We ran rev-vdW-DF2 on the reaction TaCp2N* → TaCpN* + (Cp)* on N-terminated ε-TaN(10-11) and found that its Ta-C distance in the transition state (breaking bond) is 3.29 Å, its magnitude of the transition state's imaginary frequency (rigid slab) is 2 cm-1, its net Bader charge on the adsorbate in the transition state is -1.45 e and its zero-point correction to the forward barrier is -0.01 eV.